DFT results

Within PBEsol ΔSCF on r²SCAN+rVV10 geometries, a C atom (in C2H6N; bonded to 3 H and N; one of 2 alike) of reacted HfCp(NMe2)3 (split into C9H17HfN2 (on Mo and O) and C2H6N (on Mo)) on Mo(110), with half a layer of O in threefold hollows (2×1) (coverage 0.89 per nm²) (remark: its lab check passed, but had no case like this; other products may be lower) is found to have a binding energy of the C 1s photoemission line (zero at the Fermi level, calibrated using one measured line) of 285.18 eV.
Within r²SCAN ΔSCF on r²SCAN+rVV10 geometries, a C atom (in C2H3O2; bonded to 2 O and C) of reacted acetic acid (split into C2H3O2 (on Hf) and H (on O)) on pristine monoclinic HfO$_{2}$(-111) (surface concentration Γ = 0.76 nm⁻²) (remark: its lab check passed, but had no case like this; other products may be lower; less sure, as electrons probably drifted into a level that the hole pulls down) is found to have a C 1s binding energy (referenced to the vacuum level of the adsorbate-free surface, calibrated to one measured line) of 293.99 eV.
A C atom (in CH3; bonded to 3 H, and to O of the surface) of reacted AlMeCl2 (split into AlCl2 (on Ir and O) and CH3 (on O)) on Ir(111), with a quarter layer of O in fcc hollows (2×2) (coverage 0.98 per nm²) was studied in PBEsol ΔSCF on r²SCAN+rVV10 geometries (remark: its lab check passed, but had no case like this; other products may be lower), where its binding energy of the C 1s photoemission line (zero at the Fermi level, calibrated using one measured line) equals 285.24 eV.
Within PBEsol ΔSCF on r²SCAN+rVV10 geometries, a C atom (bonded to 2 O and C) of intact adsorbed acetic acid on dried amorphous SiO2, with strained, exposed Si and 1.4 free OH per nm² (coverage 0.69 per nm²) (remark: its lab check passed, but had no case like this; one small patch, and a learned potential made the glass; the surface is metastable, as it has a lower form; at best metastable, as a reacted form is lower; less sure, as electrons probably drifted into a level that the hole pulls down) is found to have a C 1s binding energy (referenced to the vacuum level of the adsorbate-free surface, calibrated to one measured line) of 296.06 eV.
Within PBEsol ΔSCF on r²SCAN+rVV10 geometries, a C atom (in C4F5; bonded to 2 C and F) of reacted hexafluorobutadiene (split into C4F5 (on Si) and F (on Si)) on Si(100)-(2×1) with one OH and one H coadsorbed on each dimer in a non-alternating arrangement along the row (surface concentration Γ = 0.85 nm⁻²) (remark: its lab check passed, but had no case like this; other products may be lower) is found to have a C 1s binding energy (referenced to the vacuum level of the adsorbate-free surface, calibrated to one measured line) of 292.06 eV.
A C atom (bonded to H, 2 C and Ru; one of 4 alike) of intact adsorbed tricarbonyl(1,3-cyclohexadiene)ruthenium on adsorbate-free Ru(0001) (surface concentration Γ = 0.99 nm⁻²) was studied in RPBE ΔSCF on r²SCAN+rVV10 geometries (remark: its lab check passed, but had no case like this; at best metastable, as a reacted form is lower; a charge-transfer final state, so the main line may lie higher), where its binding energy of the C 1s photoemission line (zero at the Fermi level, calibrated using one measured line) equals 283.99 eV.
Within r²SCAN ΔSCF on r²SCAN+rVV10 geometries, a C atom (bonded to 2 H and 2 C; one of 2 alike) of intact adsorbed BuSH on bare C54-TiSi2(001) (coverage 0.64 per nm²) (remark: its lab check passed, but had no case like this; the thin slab distorts; the surface is metastable, as it has a lower form; the hole is probably overscreened in this small cell) is found to have a binding energy of the C 1s photoemission line (zero at the Fermi level, calibrated using one measured line) of 285.80 eV.
Within HSE06 ΔSCF on r²SCAN+rVV10 geometries, a C atom (in C2F3O2; bonded to 2 O and C) of the adsorbed product of the step OH* + CF3COOH → O2CCF3* + H2O on hydroxylated MgO(111) substrate with 13.1 × 10¹⁴ bridging OH groups/cm² (surface concentration Γ = 1.09 nm⁻²) (remark: its lab check passed, but had no case like this; the product may have lower forms; less sure, as electrons probably drifted into a level that the hole pulls down) is found to have a C 1s binding energy (referenced to the vacuum level of the adsorbate-free surface, calibrated to one measured line) of 292.42 eV.
Within RPBE ΔSCF on r²SCAN+rVV10 geometries, a C atom (bonded to H, N and 2 C; one of 2 alike) of intact adsorbed SiH3(NiPr2) on clean (100) surface of TiN (surface concentration Γ = 0.86 nm⁻²) (remark: its lab check passed, but had no case like this; the hole is probably overscreened in this small cell) is found to have a binding energy of the C 1s photoemission line (zero at the Fermi level, calibrated using one measured line) of 286.71 eV.
Within r²SCAN ΔSCF on r²SCAN+rVV10 geometries, a C atom (bonded to N and 2 C; C-N 1.36 Å, C-C 1.39 to 1.41 Å) of gaseous benzotriazole (isolated molecular species) is found to have a C 1s ionization potential (IP, relative to vacuum, aligned to one experimental line) of 291.79 eV, a ΔBE(C 1s) vs. gas-phase CH$_{4}$ (reference C bonded to 4 H) of 0.95 eV, an initial-state contribution to the carbon 1s chemical shift from carbon with 4 bonded hydrogen neighbours in CH$_{4}$ vapour of 2.24 eV and a final-state component ΔE$_{final}$ of the C 1s shift from C bonded to 4 H in CH$_{4}$ gas of -1.29 eV.
Within RPBE ΔSCF on r²SCAN+rVV10 geometries, a C atom (in C8H10O2Ru; bonded to 3 C and Ru; one of 2 alike) of the adsorbed product of the step Ru(dmbd)(CO)3 → Ru(dmbd)(CO)2* + CO* (dmbd = 2,3-dimethylbutadiene) on adsorbate-free Pt(111) (surface concentration Γ = 0.94 nm⁻²) (remark: its lab check passed, but had no case like this; the program warned about the relaxation's electronic state; the product may have lower forms; a charge-transfer final state, so the main line may lie higher) is found to have a binding energy of the C 1s photoemission line (zero at the Fermi level, calibrated using one measured line) of 284.57 eV.
Within RPBE ΔSCF on r²SCAN+rVV10 geometries, a C atom (bonded to 3 H and C; one of 2 alike) of intact adsorbed iPrOH on bare Rh(111) (coverage 1.01 per nm²) is found to have a binding energy of the C 1s photoemission line (zero at the Fermi level, calibrated using one measured line) of 284.56 eV.